Within the study of a defect (r²SCAN+rVV10, against HSE06's band edges, with one trapped carrier's self-interaction removed), Al replacing Sn in magnesium tin nitride in R3̄m, rhombohedral is found to have a defect's formation energy in mid-gap, under the growth that favours it of 0.79 eV.
Within the study of a defect (r²SCAN, against HSE06's band edges, with one trapped carrier's self-interaction removed), interstitial Na in ErOF in P21/c is found to have a defect's formation energy in mid-gap, under the growth that favours it of 0.37 eV and a mid-gap cost of interstitial Na from its element of 0.37 eV.
Within the study of a defect (r²SCAN, against HSE06's band edges), the O vacancy in Hf₂ZrO₆ in P2₁/c, monoclinic is found to have a defect's formation energy in mid-gap, under the growth that favours it of -0.91 eV.
Tl on Pb's site in Pb3CdI8 in P63mc was studied in the study of a defect (r²SCAN+rVV10, against HSE06's band edges, with one trapped carrier's self-interaction removed), where its defect's formation energy in mid-gap, under the growth that favours it equals 0.79 eV.